Computed values

At the full matrix elements in PBEsol, on HSE06's bands level, potassium magnesium phosphide (KMgP) in P4/nmm shows an electron mobility calculated with full electron–phonon matrix elements of 210 cm²/Vs.
According to full matrix elements in PBEsol, on HSE06's bands, HgCd3S4 in P-43m has an electron mobility calculated with full electron–phonon matrix elements of 510 cm²/Vs.
At the full matrix elements in PBEsol, on HSE06's bands level, Cd4TeSe3 in Pmm2 shows an electron mobility calculated with full electron–phonon matrix elements of 1100 cm²/Vs.
According to full matrix elements in PBEsol, on HSE06's bands, silver indium aluminum oxide (Ag2InAlO4) in P-3m1 has an electron mobility calculated with full electron–phonon matrix elements of 270 cm²/Vs.
According to full matrix elements in PBEsol, on HSE06's bands, BeSiP2 in I-42d (carriers: electrons) has an electron mobility calculated with full electron–phonon matrix elements of 550 cm²/Vs.
According to full matrix elements in PBEsol, on HSE06's bands, Zn2TeS in P-4m2 has an electron mobility calculated with full electron–phonon matrix elements of 560 cm²/Vs.